First-principles data

| crystal | space group | system | functional | remark | workfunction [eV] |
|---|---|---|---|---|---|
| FeCu2Al4 (11-20) | R-3m, rhombohedral | 10.2 Å thick film | DFT (PBEsol) | - | 4.6 |
| MnCoPtGa (1 1 0) | F-43m, cubic | 4.2 Å thick film | HSE06 hybrid DFT | - | 4.4 |
| Rh3Ni4 | - | (001)-oriented slab, approx. thickness: 12 Å, orientation: {100} (parent cubic basis), substitution: Ir for outermost Rh | r2SCAN meta-GGA | doubtful | 5.6 |
| Pt3GeBi5 (10-10) | P31m, trigonal | 22.7 Å thick film | HSE06 hybrid DFT | - | 4.2 |
| Au3In2Bi2 (1 1 0) | C2/m, monoclinic | 4.1 Å thick film | DFT (PBEsol) | doubtful: the cells may differ in a second way, such as a distortion that only some of them made, so their differences needn't come from the stated change | 4.3 |
| Pt2Pd4In (1 0 0) | C2/m, monoclinic | 8.6 Å thick film | DFT (PBEsol) | - | 5.0 |
| GeSeTe | Pmm2 | sheet, 5 layers | PBEsol+D3 | doubtful | 4.6 |
| TaNb3Mo (1 0 0) | P-1, triclinic | 10.3 Å thick film | optPBE-vdW | - | 4.0 |
| VMnAl2 | F-43m | (110) surface, 4.1 Å film | r2SCAN meta-GGA | doubtful | 4.3 |
| BaCu2Al (10-10) | R-3m, rhombohedral | 12.3 Å thick film | r2SCAN meta-GGA | - | 3.1 |
| beta-molybdenum monoboride (1 0 0) | Cmcm, orthorhombic | 7.8 Å thick film | vdW-DF3-opt2 | - | 4.7 |
| NbWS2Te2 | Cm | sheet, 2 layers | HSE06+D3(BJ) | doubtful | 5.2 |
| V3Ru5 | Pbam | (100) surface, 7.8 Å film | HSE06 hybrid DFT | - | 4.1 |
| TaIr | - | (101)-oriented slab, ~11 Å thick ({210} of the parent cubic lattice) | LDA+SOC | - | 5.1 |
| Sc2RuIr | Fm-3m | (110) surface, 6.7 Å film | HSE06 hybrid DFT | - | 4.3 |
| SnAsSe3 | P63mc, hexagonal | nanosheet, number of layers: 1 | HSE06+D3(BJ) | - | 5.2 |